Calculated properties

formula; space group; system; theory; result
UHg2 intermetallic; P6/mmm; (10-10)-oriented surface, t_film = 8.8 Å; WC; theoretical bandgap energy 0.00 eV
NbMn2 intermetallic; P63/mmc; (10-10)-oriented surface, t_film = 8.2 Å; LDA; work function φ 3.98 eV
In2GaPSb2(100); I-4m2; t_film = 6.6 Å; GGA-PBEsol; specific surface energy 0.55 J/m2
zirconium copper arsenide Zr2CuAs4; P-4m2; neutral zirconium on the copper site, 28 atoms/cell; GGA-PBEsol; density of states within about 0.4 eV of the Fermi energy 0.330 states/eV per atom